[r2SCAN] monoclinic Sc2ZrN3 in C2/m, #12: spin polarisation of the current, negative for the minority spin = 0.00 %, lowest plasma frequency of any direction = 5.45 eV, highest plasma frequency of any direction = 5.63 eV, resistivity times mean free path = 13.8 10⁻¹⁶ Ω m², resistivity times mean free path, along the best axis = 13.3 10⁻¹⁶ Ω m², resistivity times mean free path, along the worst axis = 14.6 10⁻¹⁶ Ω m²
[r2SCAN] rhombohedral Pb2Sn2As3 in R-3m, #166: spin polarisation of the current, negative for the minority spin = 0.00 %, lowest plasma frequency of any direction = 3.21 eV, highest plasma frequency of any direction = 4.08 eV, resistivity times mean free path = 26.4 10⁻¹⁶ Ω m², resistivity times mean free path, along the best axis = 23.4 10⁻¹⁶ Ω m², resistivity times mean free path, along the worst axis = 35.1 10⁻¹⁶ Ω m²
[r2SCAN+rVV10] orthorhombic IrBi2 in Pnnm, #58: spin polarisation of the current, negative for the minority spin = 0.00 %, root-mean-square Fermi velocity = 6.50 10⁵ m/s, lowest plasma frequency of any direction = 3.39 eV, resistivity times mean free path = 21.1 10⁻¹⁶ Ω m², resistivity times mean free path, along the best axis = 16.5 10⁻¹⁶ Ω m², resistivity times mean free path, along the worst axis = 28.1 10⁻¹⁶ Ω m²
[r2SCAN] cubic Nb3Mo in Fm-3m, #225: spin polarisation of the current, negative for the minority spin = 0.00 %, lowest plasma frequency of any direction = 8.55 eV, highest plasma frequency of any direction = 8.55 eV, resistivity times mean free path = 5.0 10⁻¹⁶ Ω m², resistivity times mean free path, along the best axis = 5.0 10⁻¹⁶ Ω m², resistivity times mean free path, along the worst axis = 5.0 10⁻¹⁶ Ω m²